| Crystal | Space group | Case | Theory | Remark | Isotropic hyperfine coupling constant of ⁶⁷Zn [MHz] | Axial component (A∥ − A$_{iso}$)/2 of the ⁶⁷Zn hyperfine tensor [MHz] |
|---|---|---|---|---|---|---|
| wurtzite ZnO | P63mc | P on O's site, charge 0, spin 1/2, about C1 symmetry, nucleus: Zn with 3 O at 1.95 to 1.98 Å and 1 P at 2.29 Å, 2.29 Å from the atom with the most spin | PBEsol on HSE06 geometries | the isotropic part lacks core polarization | 5.39 | 5.28 |